DFT results

Cu4In3AlSe8(001) surface (P1, no. 1), terminated by Cu over Se, from the bulk band edges
functional: DFT-r2SCAN
CBM depth below vacuum: 4.78 eV

MgAl2Se4 (R-3m, no. 166), point defect V_Al
functional: DFT-HSE06
remark: further charges may be stable
transition level ε(−1/+1) measured from the VBM: 0.69 eV
transition level ε(−1/+1) measured down from the CBM: 1.39 eV
transition level ε(−3/−1) measured from the VBM: 1.24 eV
transition level ε(−3/−1) measured down from the CBM: 0.84 eV

BaIr2O6(10-10) surface (P-31m, no. 162), terminated by a half-occupied layer of BaO2 over Ir
functional: DFT-r2SCAN
sphere-integrated magnetic moment of the topmost iridium atoms: 0.47 Bohr magnetons

SrTiO3 (R-3c), O vacancy, in the growth that favours it most
functional: r2SCAN with HSE06 band edges
remark: further charges may be stable; By its imaginary polar vibration the perfect crystal would distort at 0 K, and these numbers are for the undistorted form
formation energy (EF = Eg/2): -3.05 eV

bixbyite In2O3 (Ia-3), Na on In's site, site 24d at 0.28 0 0.25
functional: DD-RSH-CAM
remark: further charges may be stable
transition level ε(+1/+2) measured from the VBM: 1.27 eV
transition level ε(+1/+2) measured down from the CBM: 2.43 eV
transition level ε(0/+1) measured from the VBM: 2.10 eV
transition level ε(0/+1) measured down from the CBM: 1.59 eV
transition level ε(−1/0) measured from the VBM: 2.31 eV
transition level ε(−1/0) measured down from the CBM: 1.39 eV

wittichenite BiCu3S3, point defect Sn_Bi, under the most favorable growth conditions for the defect
functional: r2SCAN with HSE06 band edges
formation energy (EF = Eg/2): 0.63 eV

Ba2MgB6O12 (R-3, no. 148), point defect Cr_Mg
functional: DFT-HSE06
remark: further charges may be stable
transition level ε(+1/+2) measured from the VBM: 0.44 eV
transition level ε(+1/+2) measured down from the CBM: 6.76 eV
transition level ε(0/+1) measured from the VBM: 4.44 eV
transition level ε(0/+1) measured down from the CBM: 2.75 eV
transition level ε(−2/0) measured from the VBM: 6.59 eV
transition level ε(−2/0) measured down from the CBM: 0.61 eV

orthorhombic Ti3Sn(001) surface, terminated by Ti3Sn over Ti3Sn
functional: DFT-r2SCAN
Δz of surface Sn (positive away from the slab center): 0.23 Å

molybdenum sulfoselenide (P-3m1, no. 164), point defect V_Se, under the most favorable growth conditions for the defect
functional: r2SCAN+rVV10 with HSE06 band edges
formation energy (EF = Eg/2): 1.67 eV

1T-platinum disulphide, point defect Br_S
functional: r2SCAN+rVV10 with HSE06 band edges
transition level ε(0/+1) measured from the VBM: 0.98 eV
transition level ε(0/+1) measured down from the CBM: 0.24 eV

patrónite (vanadium tetrasulphide), (010) surface plane, terminated by S over 2 S, from the bulk band edges
functional: DFT-HSE06
IP: 5.78 eV

o-hafnium dioxide (Pca2_1, no. 29), Mg_Hf–H_i
functional: DFT-r2SCAN
remark: the host may rearrange around Mg_Hf–H_i(+2); a lower state of Mg_Hf–H_i(+2) may be missing; the host may rearrange around Mg_Hf–H_i(+1)
transition level ε(+1/+2) measured from the VBM: -0.30 eV

gallium mononitride, Mn_Ga–Be_i
functional: DFT-r2SCAN
pairing energy ((Mn_Ga-Be_i)^{+3} formed from Mn_Ga^{+1} + Be_i^{+2}, isolated defects minus complex): -0.43 eV
pairing energy ((Mn_Ga-Be_i)^{+2} formed from Mn_Ga^{0} + Be_i^{+2}, isolated defects minus complex): 0.43 eV
pairing energy ((Mn_Ga-Be_i)^{+1} formed from Mn_Ga^{-1} + Be_i^{+2}, isolated defects minus complex): 1.35 eV

SrZn2F6(10-10) surface (P-31m, no. 162), terminated by 2 F over Zn
functional: DFT-r2SCAN
γ_surf: 0.69 J m⁻²

Cs2KTiF6(101) surface (Immm, no. 71), terminated by a half-occupied layer of K over Cs, from the bulk band edges
functional: DFT-HSE06
remark: The ionisation energy lies outside the usual range, so it may be wrong
CBM depth below vacuum: -0.91 eV

NiPt2O6(10-11) surface (P-31m, no. 162), terminated by O over O and Pt
functional: DFT-r2SCAN
γ_surf: 1.19 J m⁻²